DFT results

When the reaction Mo(CH2CHCH2)Cp(CO)* → Mo(CH2CHCH2)(Cp)* + CO* on Mo(321) is calculated with harmonic transition-state theory on RPBE//rev-vdW-DF2 (remark: the barrier may be too low, as DFT didn't follow the whole path), the log10 of the forward rate constant in s⁻¹ at 200 °C is 6.2, the log10 of the forward rate constant in s⁻¹ at 300 °C is 7.4, the log10 of the forward rate constant in s⁻¹ at 400 °C is 8.3 and the lg(k_rev/s⁻¹) at 300 °C, site-normalised, unit coverages is 7.7. When the reaction Co(iPr-amd)* → Co* + iPr-amd* on Co/Si-terminated CoSi2(110) (iPr-amd: N,N'-diisopropylacetamidinate) is calculated with harmonic transition-state theory on rev-vdW-DF2 (remark: this method missed its lab check on barriers), the log10 of the forward rate constant in s⁻¹ at 200 °C is 8.5, the log10 of the forward rate constant in s⁻¹ at 300 °C is 9.1, the log10 of the forward rate constant in s⁻¹ at 400 °C is 9.6 and the lg(k_rev/s⁻¹) at 300 °C, site-normalised, unit coverages is 6.1. We ran harmonic transition-state theory on RPBE//rev-vdW-DF2 on the reaction HMe-amd* → Me-amd* + H* on Co/Si-terminated CoSi(100) (HMe-amd: N,N'-dimethylacetamidine, Me-amd: N,N'-dimethylacetamidinate) and found that its log10 of the forward rate constant in s⁻¹ at 200 °C is 10.8, its log10 of the forward rate constant in s⁻¹ at 300 °C is 11.4, its log10 of the forward rate constant in s⁻¹ at 400 °C is 11.8, its lg(k_rev/s⁻¹) at 300 °C, site-normalised, unit coverages is 3.5 and its log₁₀ of the surface reaction probability per collision from the gas phase at 300 °C is -5.4. When *C₂H₄ + *O → *CH₂CH + *OH on Cu(111) is calculated with harmonic transition-state theory on RPBE//rev-vdW-DF2, the log10 of the forward rate constant in s⁻¹ at 200 °C, per site at unit coverages is 2.3, the log10 of the forward rate constant in s⁻¹ at 300 °C, per site at unit coverages is 4.0, the log10 of the forward rate constant in s⁻¹ at 400 °C, per site at unit coverages is 5.3 and the lg(k_rev/s⁻¹) at 300 °C, site-normalised, unit coverages is 6.1. We ran harmonic transition-state theory on rev-vdW-DF2 on the elementary step AlClF* → AlCl* + F* on the Al-terminated (110) surface of γ-TiAl (remark: this method missed its lab check on barriers) and found that its log10 of the forward rate constant in s⁻¹ at 200 °C is 7.2, its log10 of the forward rate constant in s⁻¹ at 300 °C is 8.2, its log10 of the forward rate constant in s⁻¹ at 400 °C is 8.9 and its lg(k_rev/s⁻¹) at 300 °C, site-normalised, unit coverages is 11.0. When the reaction RuO(CH3)F3* → RuOF3* + CH3* on Ru(0001) is calculated with harmonic transition-state theory on rev-vdW-DF2 (remark: this method missed its lab check on barriers; further bonds break past the saddle), the log10 of the forward rate constant in s⁻¹ at 200 °C is 8.3, the log10 of the forward rate constant in s⁻¹ at 300 °C is 9.3, the log10 of the forward rate constant in s⁻¹ at 400 °C is 10.0 and the lg(k_rev/s⁻¹) at 300 °C, site-normalised, unit coverages is 4.6. We ran harmonic transition-state theory on r2SCAN+rVV10//rev-vdW-DF2 on the fragmentation of adsorbed CH₂OH into CH₂ and OH adspecies on Al-terminated RuAl(100) (remark: the same calculation in rev-vdW-DF2 missed its lab check on barriers) and found that its log10 of the forward rate constant in s⁻¹ at 200 °C is 7.7, its log10 of the forward rate constant in s⁻¹ at 300 °C is 8.8, its log10 of the forward rate constant in s⁻¹ at 400 °C is 9.6 and its lg(k_rev/s⁻¹) at 300 °C, site-normalised, unit coverages is 2.0. When the reaction Al(CH3)2F* → Al(CH3)2* + F* on Al/Rh-terminated RhAl(110) is calculated with harmonic transition-state theory on RPBE//rev-vdW-DF2, the log10 of the forward rate constant in s⁻¹ at 200 °C is 7.2, the log10 of the forward rate constant in s⁻¹ at 300 °C is 8.6, the log10 of the forward rate constant in s⁻¹ at 400 °C is 9.5, the lg(k_rev/s⁻¹) at 300 °C, site-normalised, unit coverages is 13.1 and the log₁₀ of the surface reaction probability per collision from the gas phase at 300 °C is -3.9. When ring-opening reaction of cyclo[CCCH(O)CHCHCH]* to adsorbed CHCHCHCCCHO over Rh(211) is calculated with harmonic transition-state theory on rev-vdW-DF2 (remark: this method missed its lab check on barriers), the log10 of the forward rate constant in s⁻¹ at 200 °C is 4.8, the log10 of the forward rate constant in s⁻¹ at 300 °C is 6.4, the log10 of the forward rate constant in s⁻¹ at 400 °C is 7.5 and the log10 kr (s⁻¹) for the reverse reaction at 300 °C is 3.3. We ran harmonic transition-state theory on optB88-vdW//rev-vdW-DF2 on SiH₄* + F* → SiH₃* + HF* on Si-terminated TaSi₂(101̄2) (remark: the same calculation in rev-vdW-DF2 missed its lab check on barriers; the surface itself rearranges; the barrier may be far too high, as the path may not begin at the reactant's lowest pose) and found that its log10 of the forward rate constant in s⁻¹ at 200 °C, per site at unit coverages is -3.4, its log10 of the forward rate constant in s⁻¹ at 300 °C, per site at unit coverages is -0.5, its log10 of the forward rate constant in s⁻¹ at 400 °C, per site at unit coverages is 1.5 and its lg(k_rev/s⁻¹) at 300 °C, site-normalised, unit coverages is 5.6. We ran harmonic transition-state theory on RPBE//rev-vdW-DF2 on the reaction Mo(cyclo[CCHCHCHCHCH])* → Mo* + cyclo[CCHCHCHCHCH]* on Mo/N-terminated β-Mo2N(001) and found that its log10 of the forward rate constant in s⁻¹ at 200 °C is -1.2, its log10 of the forward rate constant in s⁻¹ at 300 °C is 1.3, its log10 of the forward rate constant in s⁻¹ at 400 °C is 3.1 and its lg(k_rev/s⁻¹) at 300 °C, site-normalised, unit coverages is 5.9. When the reaction Ti(Cp)* → Ti* + (Cp)* on Si-terminated C54-TiSi2(111) is calculated with harmonic transition-state theory on optB88-vdW//rev-vdW-DF2 (remark: the same calculation in rev-vdW-DF2 missed its lab check on barriers), the log10 of the forward rate constant in s⁻¹ at 200 °C is -11.0, the log10 of the forward rate constant in s⁻¹ at 300 °C is -6.8 and the log10 of the forward rate constant in s⁻¹ at 400 °C is -3.9. We ran harmonic transition-state theory on optB88-vdW//rev-vdW-DF2 on CH₃NCCH₂ dissociation into CH₃NC and CH₂ on the Si-terminated (011) surface of MnP-type RhSi (lattice axes b < a < c) (remark: the same calculation in rev-vdW-DF2 missed its lab check on barriers) and found that its log10 of the forward rate constant in s⁻¹ at 200 °C is 0.2, its log10 of the forward rate constant in s⁻¹ at 300 °C is 2.5, its log10 of the forward rate constant in s⁻¹ at 400 °C is 4.1, its lg(k_rev/s⁻¹) at 300 °C, site-normalised, unit coverages is 8.5 and its log₁₀ of the surface reaction probability per collision from the gas phase at 300 °C is 0.0. We ran harmonic transition-state theory on rev-vdW-DF2 on the reaction CH2CO* → CH2* + CO* on Ni(111) (remark: this method missed its lab check on barriers) and found that its log10 of the forward rate constant in s⁻¹ at 200 °C is 10.5, its log10 of the forward rate constant in s⁻¹ at 300 °C is 11.0, its log10 of the forward rate constant in s⁻¹ at 400 °C is 11.4, its lg(k_rev/s⁻¹) at 300 °C, site-normalised, unit coverages is 2.2 and its log₁₀ of the surface reaction probability per collision from the gas phase at 300 °C is 0.0. When the surface reaction SiHF₃_ads → SiF₃_ads + H_ads on NiSi(111), Ni/Si termination is calculated with harmonic transition-state theory on RPBE//rev-vdW-DF2, the log10 of the forward rate constant in s⁻¹ at 200 °C is 5.6, the log10 of the forward rate constant in s⁻¹ at 300 °C is 6.6, the log10 of the forward rate constant in s⁻¹ at 400 °C is 7.3, the lg(k_rev/s⁻¹) at 300 °C, site-normalised, unit coverages is -1.4 and the log₁₀ of the surface reaction probability per collision from the gas phase at 300 °C is -9.6. We ran harmonic transition-state theory on RPBE//rev-vdW-DF2 on iodine transfer from adsorbed SiCl₂I₂ to the Si-terminated TiSi(210) surface (b < c < a setting) to form adsorbed SiCl₂I (remark: an adsorbate has partly split; the barrier may be too low, as DFT didn't follow the whole path; it probably has a faster way to split) and found that its log10 of the forward rate constant in s⁻¹ at 200 °C is 12.6, its log10 of the forward rate constant in s⁻¹ at 300 °C is 12.5 and its log10 of the forward rate constant in s⁻¹ at 400 °C is 12.5. When the reaction CHNH* → CH* + NH* on Al/Co-terminated CoAl(110) is calculated with harmonic transition-state theory on rev-vdW-DF2 (remark: this method missed its lab check on barriers), the log10 of the forward rate constant in s⁻¹ at 200 °C is 4.0, the log10 of the forward rate constant in s⁻¹ at 300 °C is 5.6, the log10 of the forward rate constant in s⁻¹ at 400 °C is 6.7 and the lg(k_rev/s⁻¹) at 300 °C, site-normalised, unit coverages is 2.6. When H atom transfer from adsorbed Mo(OH) to the Si-terminated Mo₃Si(110) surface, leaving MoO* is calculated with harmonic transition-state theory on rev-vdW-DF2 (remark: this method missed its lab check on barriers; the barrier may be too low, as DFT didn't follow the whole path), the log10 of the forward rate constant in s⁻¹ at 200 °C is -1.1, the log10 of the forward rate constant in s⁻¹ at 300 °C is 1.2, the log10 of the forward rate constant in s⁻¹ at 400 °C is 2.9 and the lg(k_rev/s⁻¹) at 300 °C, site-normalised, unit coverages is 2.0. We ran harmonic transition-state theory on rev-vdW-DF2 on the reaction Ir(MeCp)(cod)* + O* → Ir(cod)* + cyclo[C(CH3)(O)CHCHCHCH]* on Ir(111) (cod: 1,5-cyclooctadiene) (remark: this method missed its lab check on barriers; the path may rise further; only an estimate, as no saddle converged) and found that its log10 of the forward rate constant in s⁻¹ at 200 °C, per site at unit coverages is 6.5, its log10 of the forward rate constant in s⁻¹ at 300 °C, per site at unit coverages is 7.4, its log10 of the forward rate constant in s⁻¹ at 400 °C, per site at unit coverages is 8.1 and its lg(k_rev/s⁻¹) at 300 °C, site-normalised, unit coverages is -12.5. When scission of chemisorbed CH₂C(CH)C(CH₂)CH₂ into adsorbed CH₂C(CH₂)C(CH)CH and adsorbed H on CsCl-type RuSi(110) with Ru/Si termination is calculated with harmonic transition-state theory on optB88-vdW//rev-vdW-DF2 (remark: the same calculation in rev-vdW-DF2 missed its lab check on barriers), the log10 of the forward rate constant in s⁻¹ at 200 °C is 6.4, the log10 of the forward rate constant in s⁻¹ at 300 °C is 7.6 and the log10 of the forward rate constant in s⁻¹ at 400 °C is 8.4. When the decomposition of the PH adsorbate to H and P adatoms on silicon-terminated tetragonal MoSi₂(112) is calculated with harmonic transition-state theory on optB88-vdW//rev-vdW-DF2 (remark: the same calculation in rev-vdW-DF2 missed its lab check on barriers; the surface itself rearranges; the barrier may be too low, as DFT didn't follow the whole path), the log10 of the forward rate constant in s⁻¹ at 200 °C is 11.0, the log10 of the forward rate constant in s⁻¹ at 300 °C is 11.3, the log10 of the forward rate constant in s⁻¹ at 400 °C is 11.5 and the lg(k_rev/s⁻¹) at 300 °C, site-normalised, unit coverages is 4.7. We ran harmonic transition-state theory on optB88-vdW//rev-vdW-DF2 on the elementary step *SiF → *F + *Si on the Si-terminated tetragonal WSi₂(112) surface (remark: the same calculation in rev-vdW-DF2 missed its lab check on barriers; the surface itself rearranges) and found that its log10 of the forward rate constant in s⁻¹ at 200 °C is 6.0, its log10 of the forward rate constant in s⁻¹ at 300 °C is 7.3, its log10 of the forward rate constant in s⁻¹ at 400 °C is 8.1 and its lg(k_rev/s⁻¹) at 300 °C, site-normalised, unit coverages is 1.3. When the reaction Ti(N(CH3)2)2Cl* → Ti(N(CH3)2)2* + Cl* on Al-terminated Al3Ti(110) is calculated with harmonic transition-state theory on rev-vdW-DF2 (remark: this method missed its lab check on barriers), the log10 of the forward rate constant in s⁻¹ at 200 °C is 8.0, the log10 of the forward rate constant in s⁻¹ at 300 °C is 8.8, the log10 of the forward rate constant in s⁻¹ at 400 °C is 9.5 and the lg(k_rev/s⁻¹) at 300 °C, site-normalised, unit coverages is 11.6. We ran harmonic transition-state theory on r2SCAN+rVV10//rev-vdW-DF2 on the surface reaction TiH(NH₂)_ads → Ti(NH₂)_ads + H_ads on TiN(100), N/Ti termination (remark: the same calculation in rev-vdW-DF2 missed its lab check on barriers) and found that its log10 of the forward rate constant in s⁻¹ at 200 °C is -5.7, its log10 of the forward rate constant in s⁻¹ at 300 °C is -2.4, its log10 of the forward rate constant in s⁻¹ at 400 °C is 0.0 and its lg(k_rev/s⁻¹) at 300 °C, site-normalised, unit coverages is 8.3.